Calculated properties

| Crystal | Space group | System | Theory | Remark | E_f [eV] |
|---|---|---|---|---|---|
| Er1 Pd3 S4 | Pm-3n | V_{Er} (q = 0), 32 atoms per supercell, pure elements as reference | DFT-PBEsol | - | 5.5 |
| ZnSnO3 | R32 | neutral H interstitial, 40-atom cell, from the pure elements | r²SCAN+D3(BJ)-ATM | - | 1.3 |
| K2 P3 | Fmmm | V_{P} (q = 0) (4-fold site), in the phosphorus-rich limit, using a cell of 30 atoms | DFT-r2SCAN | - | 1.4 |
| As2 Ni4 Y1 | P42/mnm | V_{Y} (q = 0), 28 atoms per supercell, pure elements as reference | DFT-r2SCAN | - | 3.6 |
| Cu8 Pd1 Sc3 | P3m1 | Pd_{Cu} (q = 0) (site 3 of 4), 36 atoms per supercell, pure elements as reference | PET-OMat-S (machine-learned potential) | - | -0.8 |
| In6P2As3Sb | P1 | neutral P vacancy (site 2 of 2), 24-atom cell, from the pure elements | BEEF-vdW | doubtful: it includes the strain energy of another functional's geometry | 1.8 |
| Cu11 Sb3 | Pm | Cu_{Sb} (q = 0) (site 1 of 3), in the copper-rich limit, using a cell of 28 atoms | DFT (LDA) | doubtful: it includes the strain energy of another functional's geometry | 0.7 |
| Ca1 Cu2 P2 | I4/mmm | V_{Cu} (q = 0), 25 atoms per supercell, pure elements as reference | DFT-HSE06 | doubtful: it includes the strain energy of another functional's geometry | -0.1 |
| B2 Ca1 Co3 | P6/mmm | C_{i} (q = 0), 36 atoms per supercell, pure elements as reference | DFT-r2SCAN | - | 1.9 |
| VMnNi14 | P4/mmm | neutral Mn-on-Ni antisite (site 2 of 5), 32-atom cell, from the pure elements | DFT-PBEsol | - | -0.2 |
| Mn1 Na2 O4 Sn1 | P2/m | V_{Mn} (q = 0), 32 atoms per supercell, pure elements as reference | DFT (LDA) | doubtful: it includes the strain energy of another functional's geometry | 0.5 |
| Mn1 O4 W1 | Cmcm | W_{i} (q = 0), 36 atoms per supercell, pure elements as reference | MS-PBEl | not the ground state; doubtful: it includes the strain energy of another functional's geometry | 5.8 |
| CaGa3Al | I4mm | neutral Al vacancy, 25-atom cell, from the pure elements | DFT-PBEsol | - | 0.3 |
| O3 Sn1 Zr1 | R-3 | V_{O} (q = 0), 40 atoms per supercell, pure elements as reference | MACE-MPA-0 (machine-learned potential) | doubtful: it includes the strain energy of another functional's geometry | 4.7 |
| B4 Ca1 V1 | P6/mmm | v_{Ca} (q = 0), 24 atoms per supercell, pure elements as reference | DFT-r2SCAN | - | 1.0 |
| Co1 Ga1 Pd1 Ti1 | I-4m2 | V_{Ti} (q = 0), 32 atoms per supercell, pure elements as reference | MACE-MPA-0 (machine-learned potential) | - | 2.1 |